Crystal  Case  Theory  Remark  Result
Ru(chd)(CO)3 adsorbed on Al/Ru-terminated RuAl(110)  chd: 1,3-cyclohexadiene  rev-vdW-DF2  this method missed its lab check  adsorption energy (negative if bound) -3.78 eV; formation energy (against Ru(s), CH4(g), H2O(g) and H2(g)) 8.23 eV
Al(iPr-amd)Cl2 adsorbed on Al-terminated Ni2Al3(10-11)  iPr-amd: N,N'-diisopropylacetamidinate  RPBE//rev-vdW-DF2  the same calculation in rev-vdW-DF2 missed its lab check; some starts fell apart, so it may be short-lived  adsorption energy (negative if bound) 0.53 eV; formation energy (against Al(s), CH4(g), NH3(g), HCl(g) and H2(g)) 5.49 eV
SiH2(NHtBu)2 adsorbed on a free monolayer of MoS2, with one top S in 16 missing  coverage 0.72 per nm², intact  r²SCAN+rVV10  not checked against measurements  adsorption energy (negative if bound) -0.69 eV
O3 adsorbed on α-quartz SiO2(10-10) with 7.6 vicinal silanols per nm²  coverage 0.76 per nm², intact  rev-vdW-DF2//r²SCAN+rVV10  the same calculation in r2SCAN+rVV10 missed its lab check  adsorption energy (negative if bound) -0.21 eV
Cu(P(CH3)3)(acac) adsorbed on Al-terminated θ-CuAl2(001) precovered with 16.4 H per nm²  1.83 nm² cell, acac: acetylacetonate  r²SCAN+rVV10//rev-vdW-DF2  the same calculation in rev-vdW-DF2 missed its lab check on clean surfaces; the surface itself rearranges; a bond is so stretched that an adsorbate may be little more than its pieces; the layer rearranges into a higher form than its reference, and a lower one may exist; an adsorbed state may be short-lived; it may split as it lands; may include a further rebuilding of the surface  adsorption energy (negative if bound) -2.81 eV
PF3-precovered Ir(111) (2.9 PF3 per nm²) with adsorbed (CH3)2NNH2  surface cell area 1.03 nm²  r²SCAN+rVV10//rev-vdW-DF2  the same calculation in rev-vdW-DF2 missed its lab check on clean surfaces  adsorption energy (negative if bound) -2.26 eV; change in adsorption energy from the clean surface (positive if weaker) -0.07 eV
Al(CH3)2Cl adsorbate on NiAl(100), Al-terminated  -  RPBE//rev-vdW-DF2  the same calculation in rev-vdW-DF2 missed its lab check  adsorption energy (negative if bound) -1.07 eV; formation energy (against Al(s), CH4(g), HCl(g) and H2(g)) -0.82 eV
F adatom on Rh(111) precovered with 11.9 Zn atoms per nm²  surface cell area 1.01 nm²  optB88-vdW//rev-vdW-DF2  the same calculation in rev-vdW-DF2 missed its lab check on clean surfaces; the surface itself rearranges; the layer rearranges into a higher form than its reference, and a lower one may exist  adsorption energy (negative if bound) -4.70 eV; change in adsorption energy from the clean surface (positive if weaker) -0.96 eV
MoO2I2 adsorbed on Mo(110) precovered with 10.7 CO per nm²  1.12 nm² cell  optB88-vdW//rev-vdW-DF2  the same calculation in rev-vdW-DF2 missed its lab check on clean surfaces; the layer rearranges into a higher form than its reference, and a lower one may exist  adsorption energy (negative if bound) -1.38 eV
SiH2I2 adsorbed on silicon-terminated PtSi(011) (lattice axes b < a < c) with a precoverage of 15.8 Si per nm²  surface cell area 1.58 nm²  rev-vdW-DF2  this method missed its lab check on clean surfaces; the search may have missed a lower arrangement of the layer  adsorption energy (negative if bound) -0.63 eV
PH3 on GaN(10-10) capped by one F per surface Ga and one H per surface N  undissociated, 1.01 molecules/nm²  rev-vdW-DF2//r²SCAN+rVV10  not checked against measurements  adsorption energy (negative if bound) -0.38 eV
EtSH adsorbed on bare anatase TiO2(001)  undissociated, 0.78 molecules/nm²  ωB97M-V//r²SCAN+rVV10  not checked against measurements; the real surface's reconstruction is left out; the surface is metastable, as it has a lower form; at best metastable, as a reacted form is lower in r2SCAN+rVV10; a bond of the surface opens  adsorption energy (negative if bound) -1.13 eV
InMe3 adsorbed on bare 4H-SiC(11-20)  coverage 0.93 per nm², intact  ωB97M-V//r²SCAN+rVV10  the same calculation in r2SCAN+rVV10 missed its lab check; partly dissociated, with a bond stretched by over 18%; at best metastable, as a reacted form is lower in r2SCAN+rVV10  adsorption energy (negative if bound) -2.97 eV
SiH3(NiPr2) on the bare (111) surface of bixbyite In2O3  undissociated, 0.56 molecules/nm²  HSE06-D3//r²SCAN+rVV10  not checked against measurements; at best metastable, as a reacted form is lower in r2SCAN+rVV10  adsorption energy (negative if bound) -1.38 eV
ZrCl4 on Ge(100)-(2×1) where every dimer carries one SH on one atom and one H on the other, the SH always on the same side of the row  undissociated, 0.78 molecules/nm²  ωB97M-V//r²SCAN+rVV10  not checked against measurements  adsorption energy (negative if bound) -1.06 eV
Si2H6 adsorbed on F-precovered (16.3 nm⁻²) Si-terminated NbSi2(10-12)  surface cell area 1.53 nm²  rev-vdW-DF2  this method missed its lab check on clean surfaces; the surface itself rearranges; it may split as it lands; the layer has a lower arrangement that the search missed; may include a further rebuilding of the surface  adsorption energy (negative if bound) -0.31 eV
Zr(CH3O)(MeCp)2(CH3) adsorbed on Si-terminated ZrSi2(021) (axes c < a < b)  -  r²SCAN+rVV10//rev-vdW-DF2  the same calculation in rev-vdW-DF2 missed its lab check  adsorption energy (negative if bound) -1.62 eV; formation energy (against Zr(s), CH4(g), H2O(g) and H2(g)) 11.06 eV
O3/hydroxylated MgO(111) with 13.1 bridging OH nm⁻²  undissociated, 1.09 molecules/nm²  HSE06-D3//r²SCAN+rVV10  not checked against measurements; its spin isn't that in which it was relaxed; the program warned about an electronic state; the gap nearly closes, so it's sensitive to the cell and method  adsorption energy (negative if bound) -0.16 eV
CH3NCH2 adsorbed on O-precovered (8.6 nm⁻²) Al-terminated Al3Ta(110)  surface cell area 1.4 nm²  optB88-vdW//rev-vdW-DF2  the same calculation in rev-vdW-DF2 missed its lab check on clean surfaces; the surface itself rearranges; the layer has a lower arrangement that the search missed; the search may have missed a lower arrangement of the layer  adsorption energy (negative if bound) -2.24 eV
HI adsorbed on Ru(0001) precovered with 2,3-dimethylbutadiene at 1.3 molecules per nm²  1.59 nm² cell, dmbd: 2,3-dimethylbutadiene  rev-vdW-DF2  this method missed its lab check on clean surfaces  adsorption energy (negative if bound) -0.73 eV
WF6 adsorbed on fluorinated α-Al2O3(0001), with 5.1 terminal F and 5.1 bridging F per nm²  coverage 0.73 per nm², intact  RPBE-D3//r²SCAN+rVV10  not checked against measurements  adsorption energy (negative if bound) -0.10 eV
Ni(dmap)2 adsorbed on Ni/Si-terminated NiSi(010) (axes b < a < c)  dmap: 1-dimethylamino-2-propoxide  rev-vdW-DF2  this method missed its lab check; some starts fell apart, so it may be short-lived  adsorption energy (negative if bound) -3.67 eV; formation energy (against Ni(s), CH4(g), H2O(g), NH3(g) and H2(g)) 6.15 eV
trisilylamine adsorbed on hydroxylated β-Ga2O3(010), with 5.8 terminal OH and 5.8 bridging OH per nm²  undissociated, 0.73 molecules/nm²  HSE06-D3//r²SCAN+rVV10  not checked against measurements  adsorption energy (negative if bound) -0.86 eV
Co(CO)3(NO) adsorbed on Cl-precovered (8.1 nm⁻²) Si-terminated CoSi2(111)  surface cell area 1.12 nm²  RPBE//rev-vdW-DF2  the same calculation in rev-vdW-DF2 missed its lab check on clean surfaces; the surface itself rearranges  adsorption energy (negative if bound) 0.13 eV; change in adsorption energy from the clean surface (positive if weaker) -0.08 eV